Calculated properties

r2SCAN with HSE06's shift run on a-As0.2Sb0.5Te0.18S0.12 (remark: a learned potential made the glass) finished: optical constant n at 1550 nm = 5.369
r2SCAN with HSE06's shift run on a-Ge0.18Te0.32Se0.18S0.32 (remark: a learned potential made the glass) finished: optical constant n at 1550 nm = 2.922
r2SCAN with HSE06's shift run on a-Sb0.41Te0.59 (remark: a learned potential made the glass) finished: optical constant n at 1550 nm = 5.085
r2SCAN with HSE06's shift run on amorphous Sb35Ge7S50Se8 (remark: a learned potential made the glass) finished: optical constant n at 1550 nm = 2.750
r2SCAN with HSE06's shift run on amorphous Ge44Sb20Te30Se6 (remark: a learned potential made the glass) finished: optical constant n at 1550 nm = 4.924
r2SCAN with HSE06's shift run on a-Ge0.17Te0.28Se0.55 (remark: a learned potential made the glass) finished: optical constant n at 1550 nm = 3.005
r2SCAN with HSE06's shift run on amorphous As50Ge11Te39 (remark: a learned potential made the glass) finished: optical constant n at 1550 nm = 4.196
r2SCAN with HSE06's shift run on a-Ge0.36Se0.14S0.5 (remark: a learned potential made the glass) finished: optical constant n at 1550 nm = 2.279
r2SCAN with HSE06's shift run on a-Ge0.31Te0.49Se0.2 (remark: a learned potential made the glass) finished: optical constant n at 1550 nm = 3.754
r2SCAN with HSE06's shift run on a-Si–Sb–S (10 at.% Si, 60 at.% Sb and 30 at.% S) (remark: a learned potential made the glass) finished: optical constant n at 1550 nm = 4.565
r2SCAN with HSE06's shift run on a-As0.08Sb0.6S0.32 (remark: a learned potential made the glass) finished: optical constant n at 1550 nm = 4.596
r2SCAN with HSE06's shift run on amorphous Si25Ge5Te45Se25 (remark: a learned potential made the glass) finished: optical constant n at 1550 nm = 2.870